{"formula": "ordered Sn₀.₃₇₅Ge₀.₂₅Si₀.₃₇₅", "sg": "P3m1", "case": "at 1 GPa", "xc": "r2SCAN", "density of states within about 0.2 eV of the Fermi energy [states/eV per atom]": 0.147}
{"formula": "AlCuZr", "sg": "P6₃/mmc", "case": "keeping the TiCuAl lattice", "xc": "PBEsol+SOC", "density of states within about 0.2 eV of the Fermi energy [states/eV per atom]": 0.724}
{"formula": "AuMgZnZr", "sg": "F4̄3m", "case": "keeping the MgZrAuAg lattice", "xc": "WC", "density of states within about 0.2 eV of the Fermi energy [states/eV per atom]": 0.427, "mean Fermi velocity ⟨vF⟩ [10⁵ m/s]": 5.544}
{"formula": "Ca₂HfP₃SbZr", "sg": "Pm", "case": "+1% biaxial strain parallel to (001), zero out-of-plane strain", "xc": "vdW-DF3-opt2", "density of states within about 0.2 eV of the Fermi energy [states/eV per atom]": 0.178}
{"formula": "MoZr2TiN4", "sg": "Pmm2", "xc": "HSE06", "density of states within about 0.2 eV of the Fermi energy [states/eV per atom]": 0.287}
{"formula": "3C-Ag", "case": "-2% [110] uniaxial strain", "observed": "unstrained Ag (Fm-3m): plasma energy = 8.88 eV (Drude fit to reflectance)", "xc": "r2SCAN", "density of states within about 0.2 eV of the Fermi energy [states/eV per atom]": 0.256, "mean Fermi velocity ⟨vF⟩ [10⁵ m/s]": 14.76, "intraband plasma frequency ωp (isotropic average) [eV]": 9.368, "(ρλ)_avg over directions [10⁻¹⁶ Ω m²]": 8.488, "strain energy per atom [meV/atom]": 1.726, "axial stress under uniaxial loading (tensile positive) [GPa]": -2.000}
{"formula": "AuZr", "sg": "P4/nmm", "xc": "WC", "density of states within about 0.2 eV of the Fermi energy [states/eV per atom]": 0.552, "mean Fermi velocity ⟨vF⟩ [10⁵ m/s]": 4.907}
{"formula": "CGaTi₂", "sg": "R3̄m", "xc": "r2SCAN", "density of states within about 0.2 eV of the Fermi energy [states/eV per atom]": 0.314, "mean Fermi velocity ⟨vF⟩ [10⁵ m/s]": 4.700, "intraband plasma frequency ωp (isotropic average) [eV]": 4.032, "ωp (basal plane) [eV]": 4.592, "ħω_p,c [eV]": 2.566, "(ρλ)_avg over directions [10⁻¹⁶ Ω m²]": 15.90}